With r2SCAN, we obtain for Rh3In2Pb (space group P6/mmm, #191) a magnetic moment per atom of 0.00 μB per atom.